Formula, Case, Method, Remark, "IIR per cell (in-plane, x + y) [km/mol]"
α-cristobalite SiO2(101) with 4.9 single silanols per nm², "band of the O-H stretch of hydrogen-bonded OH bonded to Si (mixed with the O-H stretch of hydrogen-bonded OH bonded to Hf and Si; one mode per cell) at the reacting site after the step O-HfI3* + H2O → O-HfI2(OH)* + HI (earlier: HfI4 binds at O-H and loses I as HI), 1.6 nm² cell", DFT-PBEsol, "not checked against measurements; the product may have lower forms; rough, from few k-points", 210